DFT results

- Ru segregant at the Σ11 (332)[11̄0] STGB in fcc Cu, one solute per 1.20 nm² of boundary area: DFT (r2SCAN) (remark: not checked against measurements) free-surface segregation energy from a substitutional site in bulk Cu (negative if bound) (solute at its most stable site on either fracture surface) 0.04 eV